Formula; Symmetry; Functional; Result
Hf4RhAl; I422; r2SCAN; "mean Bader charge (Hf) 0.77 e; mean Bader charge (Rh) -2.43 e; mean Bader charge (Al) -0.65 e"
C₁₀H₁₆Br₃HgN; P1̄; r2SCAN+rVV10; "mean Bader charge (N) -1.03 e; mean Bader charge (H) 0.07 e; mean Bader charge (Hg) 0.68 e; mean Bader charge (C) 0.06 e; mean Bader charge (Br) -0.49 e"
Tl₂Cr₃O₁₂; Pbcn; r2SCAN; "mean Bader charge (Tl) 1.81 e; mean Bader charge (Cr) 2.20 e; mean Bader charge (O) -0.85 e"
CaCl₂; Pbcn; r2SCAN+rVV10; "mean Bader charge (Ca) 1.61 e; mean Bader charge (Cl) -0.81 e"